First-principles data

formula & symmetry & method & volume [Å3/atom] \\
\hline
Au2V3 & I4/mmm, tetragonal & HSE06 & 14.7 \\